Relaxed structures from a DFT study of CH3O adsorbed on Ir(111) precovered with 2.9 CH2CHCH2 per nm²

They can include metastable forms and reference structures, such as a clean host or a free molecule. Learned potentials proposed many of the starting structures, and made any amorphous part.

A slab (C10H18Ir96O), relaxed in rev-vdW-DF2 with the first 64 atoms held:
125
Lattice="10.9144 0 0 -5.4572 9.4522 0 0 0 27.5" pbc="T T F"
Ir 1.364 0.788 6
Ir 4.093 0.788 6
Ir 6.822 0.788 6
Ir 9.55 0.788 6
Ir 0 3.151 6
Ir 2.729 3.151 6
Ir 5.457 3.151 6
Ir 8.186 3.151 6
Ir -1.364 5.514 6
Ir 1.364 5.514 6
Ir 4.093 5.514 6
Ir 6.822 5.514 6
Ir -2.729 7.877 6
Ir 0 7.877 6
Ir 2.729 7.877 6
Ir 5.457 7.877 6
Ir 0 0 8.228
Ir 2.729 0 8.228
Ir 5.457 0 8.228
Ir 8.186 0 8.228
Ir -1.364 2.363 8.228
Ir 1.364 2.363 8.228
Ir 4.093 2.363 8.228
Ir 6.822 2.363 8.228
Ir -2.729 4.726 8.228
Ir 0 4.726 8.228
Ir 2.729 4.726 8.228
Ir 5.457 4.726 8.228
Ir -4.093 7.089 8.228
Ir -1.364 7.089 8.228
Ir 1.364 7.089 8.228
Ir 4.093 7.089 8.228
Ir 0 1.575 10.456
Ir 2.729 1.575 10.456
Ir 5.457 1.575 10.456
Ir 8.186 1.575 10.456
Ir -1.364 3.938 10.456
Ir 1.364 3.938 10.456
Ir 4.093 3.938 10.456
Ir 6.822 3.938 10.456
Ir -2.729 6.301 10.456
Ir 0 6.301 10.456
Ir 2.729 6.301 10.456
Ir 5.457 6.301 10.456
Ir -4.093 8.665 10.456
Ir -1.364 8.665 10.456
Ir 1.364 8.665 10.456
Ir 4.093 8.665 10.456
Ir 1.364 0.788 12.684
Ir 4.093 0.788 12.684
Ir 6.822 0.788 12.684
Ir 9.55 0.788 12.684
Ir 0 3.151 12.684
Ir 2.729 3.151 12.684
Ir 5.457 3.151 12.684
Ir 8.186 3.151 12.684
Ir -1.364 5.514 12.684
Ir 1.364 5.514 12.684
Ir 4.093 5.514 12.684
Ir 6.822 5.514 12.684
Ir -2.729 7.877 12.684
Ir 0 7.877 12.684
Ir 2.729 7.877 12.684
Ir 5.457 7.877 12.684
Ir 2.734 -0.001 14.931
Ir 4.072 2.348 14.903
Ir -1.348 2.389 14.916
Ir 1.376 2.369 14.921
Ir 6.818 2.359 14.894
Ir -2.694 4.732 14.939
Ir 2.731 4.728 14.91
Ir 5.462 4.735 14.887
Ir -4.081 7.079 14.905
Ir -1.358 7.076 14.928
Ir 1.372 7.076 14.899
Ir 4.102 7.084 14.917
Ir -5.451 9.441 14.896
Ir -0.011 9.429 14.888
Ir 2.738 9.437 14.889
Ir 0.012 4.725 14.953
Ir -0.024 1.546 17.049
Ir 8.17 1.568 17.049
Ir 4.126 3.905 17.029
Ir -4.132 8.658 17.044
Ir 1.363 8.689 17.034
Ir 5.466 1.559 17.06
Ir 1.403 3.939 17.142
Ir 6.805 3.905 17.057
Ir -2.768 6.324 17.137
Ir 0.064 6.314 17.128
Ir -1.395 3.914 17.183
Ir 2.765 6.318 17.157
Ir 5.47 6.254 17.155
Ir -1.333 8.627 17.18
Ir 4.073 8.697 17.157
Ir 2.731 1.532 17.279
C 1.614 3.676 19.245
O -1.385 3.856 19.183
C 4.861 6.072 19.188
C -0.109 6.788 19.189
C 3.533 6.755 19.159
C -2.581 6.915 19.183
C -1.302 7.674 19.167
C 3.665 8.243 19.198
C 1.747 2.223 19.28
C 2.971 1.513 19.427
H 0.814 1.658 19.429
H 4.807 5.018 19.5
H -3.44 7.519 19.51
H 2.758 8.761 19.542
H 8.407 2.132 19.557
H 2.497 4.205 19.624
H 0.794 7.281 19.571
H 3.863 2.069 19.733
H 7.505 3.671 19.667
H 0.673 4.031 19.68
H -0.286 5.824 19.689
H -2.535 5.964 19.738
H 2.914 0.496 19.818
H 2.743 6.322 19.798
H 5.625 6.596 19.787
H -1.235 8.569 19.807
H 4.539 8.6 19.771
C 8.5 3.203 19.865
H 8.716 3.248 20.949

A slab (C10H18Ir96O), relaxed in rev-vdW-DF2 with the first 64 atoms held:
125
Lattice="10.9144 0 0 -5.4572 9.4522 0 0 0 27.5" pbc="T T F"
Ir 1.364 0.788 6
Ir 4.093 0.788 6
Ir 6.822 0.788 6
Ir 9.55 0.788 6
Ir 0 3.151 6
Ir 2.729 3.151 6
Ir 5.457 3.151 6
Ir 8.186 3.151 6
Ir -1.364 5.514 6
Ir 1.364 5.514 6
Ir 4.093 5.514 6
Ir 6.822 5.514 6
Ir -2.729 7.877 6
Ir 0 7.877 6
Ir 2.729 7.877 6
Ir 5.457 7.877 6
Ir 0 0 8.228
Ir 2.729 0 8.228
Ir 5.457 0 8.228
Ir 8.186 0 8.228
Ir -1.364 2.363 8.228
Ir 1.364 2.363 8.228
Ir 4.093 2.363 8.228
Ir 6.822 2.363 8.228
Ir -2.729 4.726 8.228
Ir 0 4.726 8.228
Ir 2.729 4.726 8.228
Ir 5.457 4.726 8.228
Ir -4.093 7.089 8.228
Ir -1.364 7.089 8.228
Ir 1.364 7.089 8.228
Ir 4.093 7.089 8.228
Ir 0 1.575 10.456
Ir 2.729 1.575 10.456
Ir 5.457 1.575 10.456
Ir 8.186 1.575 10.456
Ir -1.364 3.938 10.456
Ir 1.364 3.938 10.456
Ir 4.093 3.938 10.456
Ir 6.822 3.938 10.456
Ir -2.729 6.301 10.456
Ir 0 6.301 10.456
Ir 2.729 6.301 10.456
Ir 5.457 6.301 10.456
Ir -4.093 8.665 10.456
Ir -1.364 8.665 10.456
Ir 1.364 8.665 10.456
Ir 4.093 8.665 10.456
Ir 1.364 0.788 12.684
Ir 4.093 0.788 12.684
Ir 6.822 0.788 12.684
Ir 9.55 0.788 12.684
Ir 0 3.151 12.684
Ir 2.729 3.151 12.684
Ir 5.457 3.151 12.684
Ir 8.186 3.151 12.684
Ir -1.364 5.514 12.684
Ir 1.364 5.514 12.684
Ir 4.093 5.514 12.684
Ir 6.822 5.514 12.684
Ir -2.729 7.877 12.684
Ir 0 7.877 12.684
Ir 2.729 7.877 12.684
Ir 5.457 7.877 12.684
Ir 0.005 0.005 14.902
Ir 5.471 0.005 14.921
Ir -1.353 2.371 14.941
Ir 1.36 2.355 14.892
Ir 4.105 2.364 14.907
Ir 6.815 2.352 14.899
Ir -2.704 4.715 14.918
Ir 0.001 4.729 14.924
Ir 2.743 4.707 14.909
Ir 5.456 4.711 14.904
Ir -4.083 7.107 14.913
Ir -1.342 7.092 14.888
Ir 1.363 7.092 14.912
Ir 4.103 7.088 14.868
Ir -2.73 9.446 14.912
Ir 2.716 9.441 14.915
Ir 2.723 1.577 17.033
Ir 1.384 3.927 17.047
Ir 6.845 3.944 17.047
Ir 2.772 6.288 17.039
Ir 4.087 8.631 17.039
Ir -1.371 8.671 17.039
Ir 0.021 1.559 17.146
Ir 8.177 1.568 17.058
Ir -2.722 6.298 17.053
Ir 0.021 6.29 17.129
Ir 5.467 6.305 17.053
Ir 5.474 1.592 17.17
Ir -1.371 3.923 17.2
Ir 4.091 3.96 17.317
Ir -4.072 8.636 17.314
Ir 1.397 8.654 17.287
C 0.201 1.201 19.246
O -1.299 3.978 19.201
C 0.228 6.54 19.234
C 5.205 1.96 19.261
C 4.112 2.955 19.299
C 0.456 7.985 19.284
C -4.948 9.211 19.3
C 4.301 4.362 19.431
C 1.726 8.619 19.42
C -3.638 8.663 19.431
H 3.11 2.565 19.519
H 5.121 8.544 19.515
H -0.439 8.594 19.465
H 7.583 4.077 19.642
H 1.072 5.936 19.596
H -0.764 1.451 19.701
H 0.994 1.843 19.653
H 6.143 2.346 19.677
H 8.303 2.443 19.73
H 5.295 4.743 19.678
H -0.716 6.204 19.678
H 2.582 7.991 19.689
H -2.817 9.343 19.68
H 7.222 0.18 19.827
H 4.923 1.023 19.758
H 3.474 4.968 19.81
H -3.524 7.649 19.823
C 8.514 3.524 19.918
H 8.712 3.667 20.998

A slab (C10H18Ir96O), relaxed in rev-vdW-DF2 with the first 64 atoms held:
125
Lattice="10.9144 0 0 -5.4572 9.4522 0 0 0 27.5" pbc="T T F"
Ir 1.364 0.788 6
Ir 4.093 0.788 6
Ir 6.822 0.788 6
Ir 9.55 0.788 6
Ir 0 3.151 6
Ir 2.729 3.151 6
Ir 5.457 3.151 6
Ir 8.186 3.151 6
Ir -1.364 5.514 6
Ir 1.364 5.514 6
Ir 4.093 5.514 6
Ir 6.822 5.514 6
Ir -2.729 7.877 6
Ir 0 7.877 6
Ir 2.729 7.877 6
Ir 5.457 7.877 6
Ir 0 0 8.228
Ir 2.729 0 8.228
Ir 5.457 0 8.228
Ir 8.186 0 8.228
Ir -1.364 2.363 8.228
Ir 1.364 2.363 8.228
Ir 4.093 2.363 8.228
Ir 6.822 2.363 8.228
Ir -2.729 4.726 8.228
Ir 0 4.726 8.228
Ir 2.729 4.726 8.228
Ir 5.457 4.726 8.228
Ir -4.093 7.089 8.228
Ir -1.364 7.089 8.228
Ir 1.364 7.089 8.228
Ir 4.093 7.089 8.228
Ir 0 1.575 10.456
Ir 2.729 1.575 10.456
Ir 5.457 1.575 10.456
Ir 8.186 1.575 10.456
Ir -1.364 3.938 10.456
Ir 1.364 3.938 10.456
Ir 4.093 3.938 10.456
Ir 6.822 3.938 10.456
Ir -2.729 6.301 10.456
Ir 0 6.301 10.456
Ir 2.729 6.301 10.456
Ir 5.457 6.301 10.456
Ir -4.093 8.665 10.456
Ir -1.364 8.665 10.456
Ir 1.364 8.665 10.456
Ir 4.093 8.665 10.456
Ir 1.364 0.788 12.684
Ir 4.093 0.788 12.684
Ir 6.822 0.788 12.684
Ir 9.55 0.788 12.684
Ir 0 3.151 12.684
Ir 2.729 3.151 12.684
Ir 5.457 3.151 12.684
Ir 8.186 3.151 12.684
Ir -1.364 5.514 12.684
Ir 1.364 5.514 12.684
Ir 4.093 5.514 12.684
Ir 6.822 5.514 12.684
Ir -2.729 7.877 12.684
Ir 0 7.877 12.684
Ir 2.729 7.877 12.684
Ir 5.457 7.877 12.684
Ir 2.722 0.01 14.9
Ir 5.476 0.018 14.889
Ir 1.379 2.36 14.913
Ir 4.099 2.363 14.915
Ir 6.821 2.362 14.92
Ir 9.546 2.354 14.871
Ir 0.02 4.706 14.911
Ir 2.735 4.7 14.913
Ir 5.471 4.731 14.933
Ir 8.185 4.719 14.897
Ir -4.071 7.066 14.94
Ir -1.362 7.09 14.882
Ir 1.355 7.066 14.922
Ir 4.109 7.083 14.932
Ir 2.751 9.445 14.926
Ir 5.456 9.44 14.89
Ir -0.028 1.556 17.039
Ir -1.346 3.884 17.011
Ir 1.363 8.625 17.045
Ir -1.359 8.706 17.03
Ir 4.12 3.932 17.056
Ir 6.863 3.947 17.146
Ir -2.678 6.319 17.108
Ir -0.003 6.332 17.12
Ir 2.713 6.277 17.058
Ir -4.057 8.688 17.053
Ir 5.47 1.54 17.161
Ir 2.744 1.568 17.172
Ir 8.189 1.587 17.184
Ir 5.464 6.27 17.178
Ir 4.071 8.674 17.199
Ir 1.355 3.941 17.303
O -1.353 6.116 18.838
C 6.105 1.333 19.191
C 7.422 2.036 19.174
C 7.264 3.52 19.193
C 2.512 1.939 19.26
C 1.377 2.882 19.288
C 5.44 6.429 19.314
C 5.315 7.865 19.278
C 4.087 8.599 19.349
C 1.5 4.294 19.431
H -4.664 8.445 19.363
H 6.179 0.276 19.492
H 0.386 2.445 19.473
H 8.161 4.062 19.532
H -1.411 8.124 19.472
H 9.621 0.167 19.734
H 3.438 2.383 19.651
H 2.474 4.706 19.714
H 4.575 5.893 19.724
H 6.396 6.061 19.697
H 3.212 8.049 19.716
H 2.298 0.983 19.759
H 8.2 1.626 19.841
H 5.337 1.838 19.804
H 6.376 3.853 19.756
H 0.636 4.861 19.785
C -1.372 7.09 19.877
H -2.261 6.92 20.509
H -0.458 6.984 20.487

A slab (C10H18Ir96O), relaxed in rev-vdW-DF2 with the first 64 atoms held:
125
Lattice="10.9144 0 0 -5.4572 9.4522 0 0 0 27.5" pbc="T T F"
Ir 1.364 0.788 6
Ir 4.093 0.788 6
Ir 6.822 0.788 6
Ir 9.55 0.788 6
Ir 0 3.151 6
Ir 2.729 3.151 6
Ir 5.457 3.151 6
Ir 8.186 3.151 6
Ir -1.364 5.514 6
Ir 1.364 5.514 6
Ir 4.093 5.514 6
Ir 6.822 5.514 6
Ir -2.729 7.877 6
Ir 0 7.877 6
Ir 2.729 7.877 6
Ir 5.457 7.877 6
Ir 0 0 8.228
Ir 2.729 0 8.228
Ir 5.457 0 8.228
Ir 8.186 0 8.228
Ir -1.364 2.363 8.228
Ir 1.364 2.363 8.228
Ir 4.093 2.363 8.228
Ir 6.822 2.363 8.228
Ir -2.729 4.726 8.228
Ir 0 4.726 8.228
Ir 2.729 4.726 8.228
Ir 5.457 4.726 8.228
Ir -4.093 7.089 8.228
Ir -1.364 7.089 8.228
Ir 1.364 7.089 8.228
Ir 4.093 7.089 8.228
Ir 0 1.575 10.456
Ir 2.729 1.575 10.456
Ir 5.457 1.575 10.456
Ir 8.186 1.575 10.456
Ir -1.364 3.938 10.456
Ir 1.364 3.938 10.456
Ir 4.093 3.938 10.456
Ir 6.822 3.938 10.456
Ir -2.729 6.301 10.456
Ir 0 6.301 10.456
Ir 2.729 6.301 10.456
Ir 5.457 6.301 10.456
Ir -4.093 8.665 10.456
Ir -1.364 8.665 10.456
Ir 1.364 8.665 10.456
Ir 4.093 8.665 10.456
Ir 1.364 0.788 12.684
Ir 4.093 0.788 12.684
Ir 6.822 0.788 12.684
Ir 9.55 0.788 12.684
Ir 0 3.151 12.684
Ir 2.729 3.151 12.684
Ir 5.457 3.151 12.684
Ir 8.186 3.151 12.684
Ir -1.364 5.514 12.684
Ir 1.364 5.514 12.684
Ir 4.093 5.514 12.684
Ir 6.822 5.514 12.684
Ir -2.729 7.877 12.684
Ir 0 7.877 12.684
Ir 2.729 7.877 12.684
Ir 5.457 7.877 12.684
Ir 0.005 0.008 14.892
Ir 8.188 0.003 14.922
Ir 1.363 2.369 14.894
Ir 4.106 2.381 14.92
Ir 6.84 2.352 14.891
Ir -2.717 4.719 14.887
Ir 0.004 4.717 14.901
Ir 2.733 4.713 14.914
Ir 5.453 4.72 14.922
Ir -1.353 7.109 14.906
Ir 1.381 7.104 14.921
Ir 4.099 7.074 14.893
Ir 6.812 7.075 14.9
Ir -2.707 9.445 14.911
Ir 0.009 9.444 14.914
Ir -1.35 2.361 14.95
Ir 2.749 1.572 17.038
Ir 5.453 1.581 17.035
Ir -2.724 6.28 17.04
Ir 0.004 6.304 17.043
Ir 2.713 6.293 17.045
Ir 4.133 8.645 17.049
Ir 1.333 3.921 17.148
Ir 6.865 3.92 17.05
Ir -4.109 8.644 17.051
Ir 0.05 1.536 17.157
Ir 8.198 1.563 17.161
Ir -1.376 3.97 17.176
Ir 5.478 6.295 17.164
Ir -1.403 8.637 17.172
Ir 4.11 3.919 17.281
Ir 1.394 8.641 17.261
C 0.557 1.987 19.186
C 0.611 3.48 19.159
C -0.748 4.098 19.209
O -1.449 8.741 19.178
C 6.822 0.272 19.264
C 7.925 1.247 19.25
C 4.146 4.996 19.284
C 5.264 5.958 19.257
H 5.805 0.642 19.45
C 4.301 3.584 19.409
C 1.553 8.317 19.395
H 1.511 1.521 19.48
H -0.737 5.146 19.544
H 3.149 5.412 19.484
H -3.496 8.51 19.541
H 8.856 0.842 19.671
H 7.659 2.207 19.713
H 5.289 3.199 19.677
H 6.203 5.544 19.651
H 5.024 6.92 19.733
H -2.523 7.019 19.678
H 2.547 7.955 19.681
H -0.256 1.576 19.807
H 3.468 2.99 19.795
H -1.481 3.522 19.797
H 1.378 3.953 19.8
H 0.709 7.723 19.753
C -2.495 8.12 19.861
H -2.367 8.307 20.944

A slab (C10H18Ir96O), relaxed in rev-vdW-DF2 with the first 64 atoms held:
125
Lattice="10.9144 0 0 -5.4572 9.4522 0 0 0 27.5" pbc="T T F"
Ir 1.364 0.788 6
Ir 4.093 0.788 6
Ir 6.822 0.788 6
Ir 9.55 0.788 6
Ir 0 3.151 6
Ir 2.729 3.151 6
Ir 5.457 3.151 6
Ir 8.186 3.151 6
Ir -1.364 5.514 6
Ir 1.364 5.514 6
Ir 4.093 5.514 6
Ir 6.822 5.514 6
Ir -2.729 7.877 6
Ir 0 7.877 6
Ir 2.729 7.877 6
Ir 5.457 7.877 6
Ir 0 0 8.228
Ir 2.729 0 8.228
Ir 5.457 0 8.228
Ir 8.186 0 8.228
Ir -1.364 2.363 8.228
Ir 1.364 2.363 8.228
Ir 4.093 2.363 8.228
Ir 6.822 2.363 8.228
Ir -2.729 4.726 8.228
Ir 0 4.726 8.228
Ir 2.729 4.726 8.228
Ir 5.457 4.726 8.228
Ir -4.093 7.089 8.228
Ir -1.364 7.089 8.228
Ir 1.364 7.089 8.228
Ir 4.093 7.089 8.228
Ir 0 1.575 10.456
Ir 2.729 1.575 10.456
Ir 5.457 1.575 10.456
Ir 8.186 1.575 10.456
Ir -1.364 3.938 10.456
Ir 1.364 3.938 10.456
Ir 4.093 3.938 10.456
Ir 6.822 3.938 10.456
Ir -2.729 6.301 10.456
Ir 0 6.301 10.456
Ir 2.729 6.301 10.456
Ir 5.457 6.301 10.456
Ir -4.093 8.665 10.456
Ir -1.364 8.665 10.456
Ir 1.364 8.665 10.456
Ir 4.093 8.665 10.456
Ir 1.364 0.788 12.684
Ir 4.093 0.788 12.684
Ir 6.822 0.788 12.684
Ir 9.55 0.788 12.684
Ir 0 3.151 12.684
Ir 2.729 3.151 12.684
Ir 5.457 3.151 12.684
Ir 8.186 3.151 12.684
Ir -1.364 5.514 12.684
Ir 1.364 5.514 12.684
Ir 4.093 5.514 12.684
Ir 6.822 5.514 12.684
Ir -2.729 7.877 12.684
Ir 0 7.877 12.684
Ir 2.729 7.877 12.684
Ir 5.457 7.877 12.684
Ir 2.74 0.005 14.908
Ir -1.347 2.378 14.907
Ir 1.378 2.364 14.915
Ir 4.083 2.36 14.891
Ir 6.825 2.358 14.885
Ir -2.697 4.723 14.912
Ir 2.713 4.73 14.915
Ir 5.459 4.74 14.889
Ir -1.35 7.09 14.911
Ir 1.358 7.099 14.914
Ir 4.094 7.093 14.912
Ir 6.817 7.088 14.89
Ir 0.002 9.444 14.899
Ir 2.744 9.428 14.926
Ir 5.451 9.445 14.914
Ir 0.015 4.716 14.965
Ir -0.017 1.552 17.041
Ir 5.461 1.613 17.041
Ir 8.176 1.582 17.04
Ir 4.123 3.95 17.04
Ir -2.757 6.312 17.047
Ir -4.059 8.653 17.041
Ir 2.758 1.556 17.144
Ir 6.807 3.936 17.054
Ir -0.011 6.316 17.14
Ir 2.713 6.294 17.05
Ir -1.408 3.918 17.189
Ir 1.39 3.933 17.238
Ir 5.472 6.289 17.163
Ir -1.349 8.656 17.168
Ir 1.357 8.704 17.153
Ir 4.106 8.674 17.305
O -1.393 3.877 19.193
C -0.444 6.775 19.183
C -0.58 8.257 19.158
C 0.758 8.92 19.192
C 2.61 1.728 19.266
C 1.494 2.664 19.279
C 5.286 6.611 19.261
C 4.179 7.583 19.295
H 0.481 2.255 19.414
C 1.602 4.076 19.39
C 4.345 8.992 19.428
H 6.177 0.526 19.494
H -1.339 6.226 19.506
H 3.181 7.171 19.499
H 8.255 2.267 19.598
H 7.481 3.872 19.646
H 2.371 0.741 19.681
H 3.548 2.131 19.671
H 2.572 4.492 19.682
H 5.039 5.65 19.733
H 6.231 7.012 19.651
H 5.34 9.365 19.69
H 8.975 0.133 19.826
H 0.721 4.585 19.778
H 0.434 6.443 19.762
H 1.496 8.38 19.811
H -1.367 8.695 19.798
C 8.433 3.335 19.876
H 8.634 3.399 20.962

A slab (C9H15Ir96), relaxed in rev-vdW-DF2 with the first 64 atoms held:
120
Lattice="10.9144 0 0 -5.4572 9.4522 0 0 0 27.5" pbc="T T F"
Ir 1.364 0.788 6
Ir 4.093 0.788 6
Ir 6.822 0.788 6
Ir 9.55 0.788 6
Ir 0 3.151 6
Ir 2.729 3.151 6
Ir 5.457 3.151 6
Ir 8.186 3.151 6
Ir -1.364 5.514 6
Ir 1.364 5.514 6
Ir 4.093 5.514 6
Ir 6.822 5.514 6
Ir -2.729 7.877 6
Ir 0 7.877 6
Ir 2.729 7.877 6
Ir 5.457 7.877 6
Ir 0 0 8.228
Ir 2.729 0 8.228
Ir 5.457 0 8.228
Ir 8.186 0 8.228
Ir -1.364 2.363 8.228
Ir 1.364 2.363 8.228
Ir 4.093 2.363 8.228
Ir 6.822 2.363 8.228
Ir -2.729 4.726 8.228
Ir 0 4.726 8.228
Ir 2.729 4.726 8.228
Ir 5.457 4.726 8.228
Ir -4.093 7.089 8.228
Ir -1.364 7.089 8.228
Ir 1.364 7.089 8.228
Ir 4.093 7.089 8.228
Ir 0 1.575 10.456
Ir 2.729 1.575 10.456
Ir 5.457 1.575 10.456
Ir 8.186 1.575 10.456
Ir -1.364 3.938 10.456
Ir 1.364 3.938 10.456
Ir 4.093 3.938 10.456
Ir 6.822 3.938 10.456
Ir -2.729 6.301 10.456
Ir 0 6.301 10.456
Ir 2.729 6.301 10.456
Ir 5.457 6.301 10.456
Ir -4.093 8.665 10.456
Ir -1.364 8.665 10.456
Ir 1.364 8.665 10.456
Ir 4.093 8.665 10.456
Ir 1.364 0.788 12.684
Ir 4.093 0.788 12.684
Ir 6.822 0.788 12.684
Ir 9.55 0.788 12.684
Ir 0 3.151 12.684
Ir 2.729 3.151 12.684
Ir 5.457 3.151 12.684
Ir 8.186 3.151 12.684
Ir -1.364 5.514 12.684
Ir 1.364 5.514 12.684
Ir 4.093 5.514 12.684
Ir 6.822 5.514 12.684
Ir -2.729 7.877 12.684
Ir 0 7.877 12.684
Ir 2.729 7.877 12.684
Ir 5.457 7.877 12.684
Ir 0.003 0.006 14.898
Ir 2.733 0.002 14.883
Ir 8.191 0.002 14.927
Ir 1.363 2.371 14.902
Ir 4.106 2.386 14.924
Ir 6.842 2.355 14.898
Ir -2.721 4.716 14.894
Ir 0.007 4.712 14.906
Ir 2.733 4.713 14.918
Ir 5.454 4.721 14.926
Ir -1.354 7.084 14.877
Ir 1.384 7.102 14.924
Ir 4.099 7.075 14.898
Ir 6.81 7.073 14.902
Ir 0.02 9.448 14.896
Ir -1.349 2.36 14.956
Ir 2.758 1.543 17.046
Ir 5.452 1.566 17.039
Ir -0.012 6.323 17.046
Ir 2.713 6.297 17.048
Ir 6.866 3.923 17.053
Ir -2.712 6.304 17.053
Ir -4.071 8.646 17.061
Ir -1.376 8.644 17.056
Ir 4.138 8.645 17.055
Ir 0.054 1.532 17.16
Ir 8.195 1.56 17.172
Ir 1.334 3.919 17.152
Ir -1.376 3.974 17.177
Ir 5.484 6.301 17.168
Ir 4.111 3.918 17.275
Ir 1.37 8.642 17.298
C 0.538 1.983 19.194
C 0.6 3.475 19.162
C -0.756 4.099 19.212
C 6.804 0.256 19.286
C 7.913 1.23 19.258
C 4.146 5.019 19.283
C 5.269 5.972 19.262
C 4.293 3.606 19.407
C 1.536 8.3 19.423
H 5.798 0.65 19.487
H 1.483 1.508 19.495
H -0.746 5.147 19.545
H 3.148 5.439 19.475
H 8.841 0.818 19.676
H 7.656 2.19 19.727
H 5.279 3.219 19.681
H 6.206 5.556 19.657
H 5.035 6.937 19.732
H 2.531 7.942 19.704
H -0.287 1.581 19.805
H 3.455 3.019 19.793
H -1.493 3.524 19.796
H 1.37 3.948 19.801
H 0.707 7.692 19.794
